DFT results

Zr₂GeSeS₄ in P3m1, No. 156 / HSE06 hybrid DFT / net magnetic moment 0.00 μB/atom
Pr₂ScGaO₆ in P2₁/c, No. 14, U: 5, valence: 3 / r2SCAN+U, with Pr³⁺ and U = 5 eV / band gap with the 4f electrons by r2SCAN+U 4.45 eV
(100) CuAu surface in Pmma, No. 51 / the study of adsorption in HSE06+D4 (starting from r2SCAN's structures) / adsorption energy of O by HSE06+D4 2.09 eV / adsorption energy of OH by HSE06+D4 0.69 eV / adsorption energy of O less that of OH by HSE06+D4 1.40 eV
Ag3BiS3 in R3c / HSE06 hybrid DFT / calculated least direct gap 2.42 eV / calculated band gap with spin-orbit coupling 1.55 eV / density 6.30 g/cm³ / energy above competing phases 12 meV/atom
(110) β-boron trioxide surface / r2SCAN meta-GGA / surface energy 0.63 J/m2; vs experiment: B2O3 (phase not stated): mean surface energy 0.096 J/m² (solid)
Ni₂CuP₂ in Cmcm, No. 63 / r2SCAN meta-GGA / volume 13.0 Å³/atom
Pa2CBr in R-3m / r2SCAN+rVV10 / net magnetic moment 0.00 μB/atom
CuMg₄Zn₁₂Be₂AlTe₂₀ in P1, No. 1 / r2SCAN meta-GGA / bulk modulus 48 GPa